Computed values

Compound; Case; Method; Remark; Shortest bond from adsorbate O to surface Ru [Å]; Longest O-C bond length within the adsorbate [Å]; C-H bond length within the adsorbate [Å]
HCOO on the (10-15) surface of ruthenium precovered with 5.9 C2H5 species per nm²; A = 1.35 nm²; rev-vdW-DF2; "the layer rearranges into a higher form than its reference, and a lower one may exist; the layer has a lower arrangement that the search missed; the search may have missed a lower arrangement of the layer"; 2.08; 1.27; 1.11